Calculated properties

According to RPBE, tetragonal Ru<sub>2</sub>Al<sub>3</sub> [I4/mmm, No. 139] (Os2Al3-type structure, in tension along [110], other stresses relaxed) has a true stress in tension at 1% strain of 2.70 GPa, a true stress in tension at 2.5% strain of 6.54 GPa, a true stress in tension at 5% strain of 12.2 GPa and a true stress in tension at 7.5% strain of 16.8 GPa.

At the rev-vdW-DF2 level, Si<sub>2</sub>H<sub>6</sub>* → SiH<sub>3</sub>SiH<sub>2</sub>* + H* on Mo(110) precovered with 7.1 F/nm² (1.12 nm² cell) (remark: the layer rearranges into a higher form than its reference, and a lower one may exist) shows a net Bader charge on the adsorbate in the activated complex of -0.88 e and a ZPE correction to E<sub>a</sub>,fwd of -0.05 eV.

According to r2SCAN ΔSCF on r2SCAN+rVV10 geometries, an F atom (bonded to C; one of 3 alike) of intact adsorbed CF3COOH on bare TiO<sub>2</sub> anatase (101) surface (coverage 0.86 per nm²) (remark: its lab check passed, but had no case like this) has a F 1s BE (vs. E<sub>vac</sub> of the adsorbate-free surface, one-point calibration to experiment) of 693.68 eV.

According to rev-vdW-DF2, the reaction Al(CH3CH(CH2)CH3)3(g) + Ru(chd)(CO)3(g) → RuAl(s) + chd(g) + 3 CH3C(CH2)CH3(g) + 3 CO(g) + 3/2 H2(g) (chd: 1,3-cyclohexadiene) (remark: this method missed its lab check, putting depositions too far uphill) has a reaction energy (electronic) of 3.61 eV, a Gibbs reaction energy at 200 °C, all gases at 1 bar each of -1.56 eV, a Gibbs reaction energy at 300 °C, all gases at 1 bar each of -2.50 eV and a Gibbs reaction energy at 400 °C, all gases at 1 bar each of -3.44 eV.

According to RPBE ΔSCF on r2SCAN+rVV10 geometries, a Si atom (in SiH; bonded to H, and to 4 W of the surface) of the adsorbed product of the step SiH3* → SiH2* + H* (earlier: SiH4 dissociates at its bond to H) on W(110) (clean surface) (coverage 0.88 per nm²) (remark: not checked against measurements; the product may have lower forms) has a work-function-corrected Si 2p3/2 binding energy shift vs. Si with 4 bonded H neighbours in SiH<sub>4</sub> vapour (Φ of the adsorbate-free surface added) of -3.11 eV.

At the PBEsol level, a random distribution of Al on the Si sublattice of cubic NiSi<sub>2</sub> [Fm-3m, No. 225] (5.8 per 100 lattice sites, or 9% of the Si sites) shows a minimum Al–Al nearest-neighbor distance of 2.69 Å, a shortest Al–Ni distance of 2.34 Å, a shortest Al–Si distance of 2.65 Å, a minimum Ni–Ni nearest-neighbor distance of 3.67 Å, a shortest Ni–Si distance of 2.27 Å and a minimum Si–Si nearest-neighbor distance of 2.64 Å.

According to r2SCAN-D4/SMD//B3LYP-D4, aqueous-phase H<sub>2</sub>PO<sub>4</sub>⁻ attack cleaving the Ti–N linkage of the Ti(OH)<sub>3</sub>-NHTi(OH)<sub>3</sub> cluster representing an oxidized titanium nitride surface (3 further explicit waters, etchant at 1 mol/L, a path on which the metal first binds the new group) (remark: this method missed its lab check; the change with temperature is unreliable; a lower path may exist; another path, with a much lower barrier, may be taken instead; the metal has fewer neighbors than in many solids, so may react far more easily than its film; the metal may hold too few waters; ωB97M-V's barriers on metals are below measured ones; forms with a further bridge, which can be much lower, were left out) has a common logarithm of the transition-state theory (TST) rate per bond per second in 1 molar etchant at 80 °C of 8.5 and a common logarithm of the transition-state theory (TST) rate per bond per second in 1 molar etchant at 160 °C of 9.6.

According to r2SCAN+rVV10 on rev-vdW-DF2 geometries, an ordered monolayer of the thiol C11H25NS (R-SH → RS* + ½ H2, R = 11-aminoundecyl) on bare Ir(111) (4.49 molecules per nm², 2 per cell) (remark: this kind of calculation missed its lab check; such changes were mostly too negative) has a work function change upon coating of -2.35 eV.

According to HISS, an O vacancy near the interface of Al2O3 on Si(001) (5.3 Å into the amorphous Al2O3 from interface 2, the lower (001) face of Si against Al2O3, at a site bonded to 3 Al, Fermi level at the VBM of Si, against O2 molecules) (remark: one site in one model; includes a wider rearrangement of the stack; not converged with the cell's size; a lower structure may be missing; not checked against measurements) has a formation energy, charge state +2 of 4.65 eV.

At the r2SCAN+rVV10 level, the reaction SiH2Cl* + H* → SiH2* + HCl(g) (elimination from an adsorbed fragment; the group's Cl leaves with the other site's H, and its Si atom bonds to that site) at the two atoms of one dimer (Si-SiH2Cl and Si-H) on otherwise H-covered 3C-SiC(001)-2×1 (1.52 nm² cell) (remark: other bonds change too) shows a Si–Si distance for the bond formed in the reaction, in the product of 2.29 Å.

According to HSE06, an iridium substitutional on strontium in cubic SrTiO<sub>3</sub> [Pm-3m, No. 221] has a FWHM at 300 K of the luminescence from electron capture by a centre of charge +2 of 0.64 eV.

At the BEEF-vdW on rescaled rev-vdW-DF2 geometries level, a substitutional Rh impurity at a lattice site 0.3 Å beneath the (10-11) surface of Ru (remark: the same calculation in rev-vdW-DF2 missed its lab check on pure metals) shows a substitution energy of Rh for Ru relative to bulk Rh and bulk Ru of -0.38 eV and a segregation energy ΔE<sub>seg</sub> referenced to a like site 4.4 Å beneath the surface (negative values favour this site) of -0.37 eV.

At the r2SCAN+rVV10 level, a 4-atom Bi cluster on monolayer WS2 (lowest flat-lying form) shows a min. d(Bi–Bi), intracluster of 2.94 Å, a distance to the nearest surface S atom of 3.65 Å, a Σq_Bader over the cluster atoms of 0.22 e, a net Hirshfeld spin moment of the cluster of 0.0 Bohr magnetons and a cluster–support adhesion energy, E<sub>adh</sub> (gas-phase cluster fixed in the adsorbed geometry as reference, positive for binding) of 0.79 eV.

According to r2SCAN, the complex formed by a silicon substitutional on gallium and a lithium substitutional on gallium in beta-Ga<sub>2</sub>O<sub>3</sub> [C2/m, No. 12] (charge 0, at a 4-fold site of Ga, C1 symmetry, local vibrational mode: the 3rd highest of 3, mainly a stretch of O-Si) (remark: may lie within the host's longitudinal optical band) has a modal KE fraction (O neighbour, 1.67 Å from defect Si) of 0.62, a mode kinetic energy fraction on the defect Si of 0.25 and a modal KE fraction (O neighbour, 1.60 Å from defect Si) of 0.03.

According to r2SCAN on HSE06 geometries, the complex formed by a phosphorus substitutional on silicon and a fluorine substitutional on oxygen in tetragonal ZrSiO<sub>4</sub> [I4<sub>1</sub>/amd, No. 141] (charge -1, spin 1/2, about C1 symmetry, nucleus: Zr with 7 O at 2.14 to 2.33 Å and 1 F at 2.18 Å, with the most spin) (remark: not checked against measurements; this charge is never the stable one) has a C<sub>Q</sub>(⁹¹Zr) of -25.8 MHz.

According to DD-PBE0 on HSE06 geometries, the complex formed by a titanium substitutional on hafnium and a lutetium substitutional on hafnium in monoclinic HfO<sub>2</sub> [P2<sub>1</sub>/c, No. 14] (charge +1, spin 1, about C1 symmetry, nucleus: O with 2 Hf at 2.13 to 2.21 Å and 1 Lu at 2.30 Å, 5.09 Å from the atom with the most spin) has an isotropic ¹⁷O hyperfine constant A<sub>iso</sub> of -21.3 MHz, an anisotropic ¹⁷O hyperfine coupling constant b (A∥ = a + 2b) of -58.3 MHz, a quadrupolar coupling constant χ of oxygen-17 of -13.7 MHz and a net spin within the atom's Voronoi cell of 0.780 electrons.

According to binary-encounter-Bethe (BEB) theory on Hartree-Fock orbitals with an ωB97M-V threshold, gaseous BOF (name: fluorooxoboron) (remark: this method missed its lab check) has a peak total electron-impact ionisation cross-section of 3.76 Å².

At the r2SCAN level, the Mn-N pair (Mn on Co's site and interstitial N) in Co [Fm-3m] (108-site supercell, 1.91 Å apart, sharing 4 host neighbours, N beside 5 Co) shows a relaxation volume change ΔV<sub>rel</sub> on pairing of -0.1 Å³, a maximum host-atom displacement of 0.13 Å, a QTAIM atomic charge q(Mn) of 0.63 e, a minimum Mn-Co distance of 2.48 Å, an off-center displacement of Mn of 0.10 Å and a QTAIM atomic charge q(N) of -1.25 e.

According to LAK on r2SCAN geometries, an O atom (bonded to 2 In and 1 Ga at 1.86 to 2.20 Å) in a-InGaO (In:Ga = 1:1) (defect-free, quenched sample 7) (remark: such values missed their lab check; a learned potential made the glass) has a ¹⁷O quadrupolar coupling constant C_Q of 4.94 MHz.

At the PBEsol level, the band of the Si-O stretch of OH bonded to Si (3 modes per cell) at the reacting site after the step O-H* + Hf(NMe2)4 → O-Hf(NMe2)3* + HNMe2 on β-Si<sub>3</sub>N<sub>4</sub>(0001) with 6.0 OH/nm² and 6.0 NH/nm² (1.5 nm² cell) (remark: not checked against measurements; the product may have lower forms) shows an IR intensity per cell with the field normal to the surface of 27 km/mol.

At the r2SCAN level, La on Ru's site in RuSi [Pm-3m] (rich limits set by the pure elements or spontaneous vacancies, ignoring other compounds) (remark: not checked against measurements) shows a solution energy of La under Ru-rich conditions, relative to bulk La of 5.47 eV and a solution energy of La under Si-rich conditions, relative to bulk La of 5.20 eV.

According to LAK on r2SCAN geometries, an In atom (bonded to 6 O; 2.95 Å from the defect) at interstitial H (charge +1; as a hydroxyl; nearest metals In at 2.5 Å, In at 2.6 Å, In at 2.7 Å, In at 2.8 Å and Zn at 2.9 Å) in amorphous In-Zn oxide (In:Zn = 5:1) (remark: such values missed their lab check, which had only other elements; a learned potential made the glass) has an indium-115 quadrupolar coupling C_Q of 95 MHz.

At the HSE06 on r2SCAN geometries level, a Zn atom (bonded to 3 O and 1 H; to 4 O without the defect; 1.84 Å from the defect) at an O vacancy with one H 2.4 Å away (charge -1; as H on metal; the missing O was bonded to 4 Zn; the metals nearest to the vacant site are Zn at 1.6 Å, Zn at 1.6 Å, Zn at 1.8 Å, Zn at 2.3 Å and Zn at 3.2 Å) in a-GaZnO (Ga:Zn = 1:5) (remark: such values missed their lab check; a learned potential made the glass; the structure isn't a minimum in HSE06; it may ionize in a larger cell; metals trap two of the electrons, and in HSE06 such forms are almost never as stable as charge +1) shows a ⁶⁷Zn quadrupole coupling constant (C_Q) of -17.6 MHz.

At the r2SCAN level, an In atom (neighbours O at 2.05, 2.09, 2.13, 2.18, 2.30 and 2.36 Å; nearest metal Ga at 2.99 Å; 2.71 Å from the defect) at an O vacancy with one H 3.1 Å away (charge 0; as a hydroxyl; the missing O was bonded to 1 In and 2 Ga; the metals nearest to the vacant site are Ga at 1.5 Å, Ga at 1.5 Å, Ga at 3.0 Å, In at 3.0 Å and In at 3.4 Å) in a-InGaO (In:Ga = 1:5) (remark: a learned potential made the glass; this form is never the stable one in HSE06) shows a s contribution to the local spin moment in the PAW sphere of 0.002 electrons, a p-orbital spin population in the atom's PAW sphere of 0.000 electrons and an on-site d spin population (PAW sphere) of 0.001 electrons.

According to rev-vdW-DF2//r2SCAN+rVV10, the removal of one surface atom as SiF(g) on F-substituted OH/Si(111) (one OH atop each outermost Si, 0.9 OH per nm² replaced) (1.15 nm² cell) (remark: not checked against measurements; an upper bound) has a removal energy of the most easily removed site found, with surface species providing any ligands of 5.56 eV.

At the r2SCAN+rVV10 level, a shorted metal-ferroelectric-metal structure of Pca2_1 ZrO<sub>2</sub>(001) with W(110) as top and bottom electrodes (8 cation planes thick, bcc W strained to fit the film, abrupt single-domain model, polarization counted from cubic fluorite, with 1 O added for each outermost cation at its top interface, polarized away from the top interface, at the interface that the polarization points away from) (remark: not checked against measurements) shows an area-normalised count of contacts from film oxygen to electrode tungsten of 32.5 per nm², a minimum d(O–W) across the interface (film O, electrode W) of 1.95 Å, an average O(film)–W(electrode) contact distance of 2.10 Å, an area-normalised count of contacts from film zirconium to electrode tungsten of 21.3 per nm², a minimum d(Zr–W) across the interface (film Zr, electrode W) of 3.17 Å and an average Zr(film)–W(electrode) contact distance of 3.56 Å.

At the r2SCAN on r2SCAN+rVV10 geometries level, a C atom (in C9H9O3Ru; bonded to 3 C and Ru; one of 2 alike) of the adsorbed product of the step Ru(dmbd)(CO)3 → C9H9O3Ru* + H* (Ru(dmbd)(CO)3 dissociates at a C-H bond of one of the diene's methyls; dmbd = 2,3-dimethylbutadiene) on p(2×2)-O/Pt(111) (0.25 ML, fcc hollow) (coverage 0.94 per nm²) (remark: the program warned about the relaxation's electronic state; the product may have lower forms) shows a Bader charge on C in the ground state of -0.12 e, a Bader charge of C with the core hole (hole charge included) of -1.21 e, a number of electrons gained by the adsorbate on core-hole formation from Bader analysis, which overestimates the charge transfer of 0.81 and a range of initial-state C 1s core-level shifts among like atoms (max − min) of 0.17 eV.

According to r2SCAN, an O atom (bonded to 1 In, 1 Ga and 1 Zn; 2.86 Å from the defect) at interstitial H (charge -1; as H on metal; nearest metals Ga at 1.6 Å, Zn at 1.8 Å, In at 2.5 Å, Zn at 2.7 Å and Ga at 3.1 Å) in amorphous oxide with a metal composition of In:Ga:Zn = 4:1:1 (remark: not checked against measurements; a learned potential made the glass; usually not the lowest form at this charge; includes a lasting rearrangement of the glass; without the cell's charged background, about 0.2 eV higher per unit of positive charge; with the core hole its sign may differ) has an O 1s binding energy shift in the initial-state approximation, relative to the O mean in the pristine film of 0.29 eV and an initial-state O 1s core-level binding energy shift relative to the same atom in the defect-free structure of 0.00 eV.

According to ωB97X-D3(BJ), gaseous Hf(SiCl3)(NMe2)3⁺ (doublet, rearranged, cation of: tris(dimethylamido)(trichlorosilyl)hafnium) has a zero-point vibrational energy of 6.840 eV.

At the HSE06 (partly with r2SCAN force constants) + T-matrix level, a vacant As lattice site in cubic GaAs (charge +3) (remark: not checked against measurements; the defect's scattering is probably a little low; a charged defect's resonance can depend on the cell's size; a lower structure may have been missed; this charge state may not be the stable one) shows a lowest phonon scattering resonance frequency (sharp or broad) from phase-shift analysis of 3.5 THz.

At the r2SCAN+rVV10 level, one triplet O2 molecule in amorphous phase of TiSi<sub>2</sub>O<sub>6</sub> (at one cell's bottleneck, in a ring of 1 Ti, 7 Si and 8 O atoms, centred 1.69 Å from the nearest atom of the undisturbed glass, closest contact O to O 2.51 Å, at the transition state) (remark: a learned potential made the glass; the search can miss sites where the gas takes an electron or reacts) shows a net AIM charge on the molecule of -0.05 e, a spin moment on the molecule normalized to the free-molecule value of 0.98, a bond length r of the molecule of 1.226 Å, a largest single-atom displacement of the glass network of 1.02 Å and an energy cost of deforming the glass of 0.28 eV.

At the ωB97M-V//ωB97X-D3(BJ) level, the gas-phase protolysis CrO2Cl2 + HI → CrO2ClI + HCl shows a κ<sub>Eck</sub> at 100 °C for the highest-lying TS of 1.3, a κ<sub>Eck</sub> at 200 °C for the highest-lying TS of 1.2, a κ<sub>Eck</sub> at 300 °C for the highest-lying TS of 1.1 and a κ<sub>Eck</sub> at 400 °C for the highest-lying TS of 1.1.